Bi2Te3-type In2Te3 in R-3m, -1.2% uniaxial strain along [0001] by r2SCAN+D3(BJ) → lowest Γ-point phonon frequency excluding acoustic modes (imaginary reported as negative) -34.42 1/cm